Calculated properties

With r2SCAN + Boltzmann transport, we obtain for Ni₃Sn₄ intermetallic (space group C2/m, monoclinic) (remark: this method missed its lab check) an electron–phonon-limited resistivity ρxx(295 K) along a of 20.3 μΩ cm, a phonon-limited resistivity at 295 K, yy component, along b of 9.26 μΩ cm, an electron–phonon-limited resistivity ρzz(295 K) of 17.0 μΩ cm, a phonon-limited resistivity at 295 K, xz component of 6.32 μΩ cm and a phonon-limited electrical resistivity at 295 K, averaged over directions of 13.0 μΩ cm.

With PBEsol + Boltzmann transport, we obtain for Pd2In (space group Pnma) (remark: the same calculation in r2SCAN missed its lab check) an a-axis phonon-limited resistivity at 295 K of 25.4 μΩ cm, a phonon-limited electrical resistivity along b at 295 K of 10.3 μΩ cm, an electrical resistivity due to phonon scattering at 295 K, current along c of 7.16 μΩ cm and a phonon-limited electrical resistivity at 295 K, averaged over directions of 10.9 μΩ cm.

With PBEsol + Boltzmann transport, we obtain for rocksalt NbC (space group Fm3̄m, cubic) (remark: the same calculation in r2SCAN missed its lab check) a phonon-limited electrical resistivity at 295 K of 17.9 μΩ cm and a phonon-limited electrical resistivity at 373 K of 23.8 μΩ cm.